Computed values

HISS + transition-state theory with r²SCAN prefactors gives interstitial hydrogen in amorphous indium gallium zinc oxide (In:Ga:Zn = 3:1:1) (168-atom sample no. 2) (remark: a learned potential made the glass; the activation energy is too high, to judge by measurements) a log10 of the defect's diffusivity in cm²/s (charge +1, at 100 °C) of -19.2 and a log10 of the defect's diffusivity in cm²/s (charge +1, at 200 °C) of -15.4.

HSE06 + transition-state theory with r²SCAN prefactors predicts that H at an interstitial site in amorphous In-Ga oxide (In:Ga = 3:1 at. ratio) (180-atom sample no. 8) (remark: a learned potential made the glass; the activation energy is too high, to judge by measurements) has a log10 of the defect's diffusivity in cm²/s (charge +1, at 100 °C) of -20.6, a log10 of the defect's diffusivity in cm²/s (charge +1, at 200 °C) of -16.6, a log10 of the defect's diffusivity in cm²/s (charge +1, at 300 °C) of -14.0 and a log10 of the defect's diffusivity in cm²/s (charge +1, at 400 °C) of -12.1.

DD-PBE0 + transition-state theory with r²SCAN prefactors gives interstitial hydrogen in amorphous indium tungsten zinc oxide (In:W:Zn = 3:1:2) (155-atom sample no. 4) (remark: a learned potential made the glass; the activation energy is too high, to judge by measurements on In-Ga-Zn oxides) a log10 of the defect's diffusivity in cm²/s (at 100 °C, Fermi level at the conduction band minimum, with trapping at charge -1) of -24.9, a log10 of the defect's diffusivity in cm²/s (at 200 °C, Fermi level at the conduction band minimum, with trapping at charge -1) of -20.1, a log10 of the defect's diffusivity in cm²/s (at 300 °C, Fermi level at the conduction band minimum, with trapping at charge -1) of -16.9 and a log10 of the defect's diffusivity in cm²/s (at 400 °C, Fermi level at the conduction band minimum, with trapping at charge -1) of -14.7.

HISS + transition-state theory with r²SCAN prefactors predicts that interstitial H in amorphous In-Zn oxide (In:Zn = 2:1) (mean over samples) (remark: a learned potential made the glass; the activation energy is too high, to judge by measurements) has a log10 of the defect's diffusivity in cm²/s (charge +1, at 100 °C) of -19.4, a log10 of the defect's diffusivity in cm²/s (charge +1, at 200 °C) of -15.5 and a log10 of the defect's diffusivity in cm²/s (charge +1, at 300 °C) of -13.0.